Computed values

| crystal | case | method | remark | result |
|---|---|---|---|---|
| P substituting for Ti at the coincidence interface of C54 TiSi2(001) with Ti-terminated TiN(111) | substituting for Ti 0.9 Å from the interface plane, one solute atom per 1.38 nm², matched at 7:19 surface cells, rotated by 4.2°, TiN strained by -3.1% and -3.6%, with a the shortest axis and c the longest | r2SCAN meta-GGA | not checked against measurements; an idealized interface, with no sites tried inside the TiN; the host has moments that may be an artifact; the interface was relaxed in a higher electronic state; the solute relaxes over 1 Å off that site | segregation energy from a substitutional site in bulk TiSi2 (negative if bound) -3.25 eV |
| (101)-oriented α-cristobalite SiO2 with a single-silanol surface concentration of 4.9 × 10¹⁴ cm⁻² | C atom (in C9H23HfN3; bonded to 3 H and N; C-N 1.45 Å; one of 2 alike) of the adsorbed product of the step O-Hf(NEtMe)3* + H → O-Hf(NEtMe)2(NMeCHMe)* + H2 (earlier: Hf(NEtMe)4 binds at O-H and loses NEtMe as HNEtMe), coverage 0.61 per nm² | PBEsol ΔSCF on r2SCAN+rVV10 geometries | not checked against measurements; the product may have lower forms | core-level C 1s binding-energy shift (relative to C bonded to 3 H and N in gaseous Hf(NEtMe)4) -0.14 eV |
| gaseous RhF⁺ | quartet, cation of: rhodium monofluoride | PBE0-D3(BJ)//ωB97X-D3(BJ) | the doublet is spin-contaminated, so the true gap may differ much | electronic energy of the doublet relative to the quartet 0.42 eV |
| hydroxylated monoclinic ZrO2(-111), with 4.5 bridging OH per nm² | acetic acid adsorbed, 1.33 nm² cell | transition-state theory on optB88-vdW//r2SCAN+rVV10 | not checked against measurements; includes a rearrangement of the surface | Arrhenius activation energy of molecular desorption (250 °C) 1.44 eV; log10 of the rate constant of molecular desorption in s⁻¹ (150 °C) -0.1; log10 of the rate constant of molecular desorption in s⁻¹ (250 °C) 3.2; log10 of the rate constant of molecular desorption in s⁻¹ (350 °C) 5.4; log10 of the rate constant of molecular desorption in s⁻¹ (450 °C) 7.0 |
| carbon at the asymmetric (8 -9 1 5)/(4 -3 -1 -15) grain boundary with 86° misorientation in hexagonal close-packed ruthenium | lowest arrangement found, 7.72 solute atoms per nm² | LAK + Landauer transport | the same calculation in r2SCAN missed its lab check on pure metals' clean boundaries; the solute changed the boundary's structure; a lower structure may exist | specific resistance added to the clean boundary's 0.044 fΩ m²; specific resistance 0.866 fΩ m²; mean electron reflection probability (incident from the (8 -9 1 5) grain) 55.8 %; mean electron reflection probability (incident from the (4 -3 -1 -15) grain) 61.6 %; Landauer conductance per area 0.6784 ×10¹⁵ S/m² |
| gas-phase dissociative electron attachment e⁻ + BH(OEt) → B(OEt) + H⁻ | - | ωB97M-V//ωB97X-D3(BJ) | not checked against measurements | thermochemical threshold energy at 0 K 1.48 eV |
| polar dissociation of an isolated MoCl2(NH2) molecule to MoCl2⁺ and NH2⁻ by electron impact | - | r2SCAN-D4//ωB97X-D3(BJ) | not checked against measurements | thermochemical threshold energy at 0 K 11.57 eV |
| C solute atom at the Σ9 (221) symmetric tilt grain boundary about the [1-10] axis in body-centred cubic Mo | substituting for Mo 2.1 Å from the boundary plane, one solute atom per 0.89 nm² | r2SCAN meta-GGA | this method missed its lab check | segregation energy from an interstitial site in bulk Mo (negative if bound) -1.13 eV |
| a-InGaZnO4 | O atom (bonded to 1 In and 3 Zn at 1.94 to 2.20 Å), defect-free, quenched sample 5 | r2SCAN with semicore states | such values missed their lab check; a learned potential made the glass | quadrupole coupling C_Q of ¹⁷O 3.45 MHz |
| the Σ19 (331)[1-10] symmetric tilt grain boundary in fluorite CoSi2 | - | r2SCAN meta-GGA | may include another fault beside the boundary; a lower structure may exist | radius of the largest interstitial hole, to the nearest nucleus 2.44 Å |
| rutile SnO2 | Sb_Sn center, charge +1, no free-carrier scattering, 1e20 defects/cm³, averaged over directions | HSE06 (partly with r2SCAN force constants) + T-matrix and Boltzmann transport | the same calculation in r2SCAN missed its lab check on dopants that give free carriers | lattice thermal conductivity at 300 K (with only the defect's mass change) 47.7 W/(m K) |
| GaN:Sc (layered hexagonal, planarity enforced, 25% of cation sites, adjacent (0001) planes filled sequentially) | stress-free, Ga36Sc12N48 cell | HSE06 on r2SCAN+rVV10 geometries | this method missed its lab check | calculated band gap (counting any defect levels) 2.4 eV |
| gas-phase dissociation tBuCHO → CH3C(CH2)(CH3)CHO + H | parent molecule: 2,2-dimethylpropanal | PBE0-D3(BJ)//ωB97X-D3(BJ) | not checked against measurements | bond dissociation energy at 0 K 4.14 eV |
| gaseous dioxane | name: 1,4-dioxane | r2SCAN-D4//ωB97X-D3(BJ) | - | adiabatic ionization energy 8.50 eV |
| gas-phase reaction WCl4 + SiH4 → WHCl3 + SiH3Cl | - | ωB97M-V//PBE0-D3(BJ) | not checked against measurements | reaction enthalpy at 298 K 15.1 kJ/mol; Gibbs energy of reaction at 298 K and 1 bar 7 kJ/mol; Gibbs energy of reaction at 500 K and 1 bar -1 kJ/mol; Gibbs energy of reaction at 700 K and 1 bar -9 kJ/mol |
| SiMe3Cl adsorbed on bare monoclinic HfO2(-111) | coverage 0.76 per nm², intact | RPA@PBEsol//r2SCAN+rVV10 | not checked against measurements; at best metastable, as a reacted form is lower in r2SCAN+rVV10 | adsorption energy (negative if bound) -0.65 eV |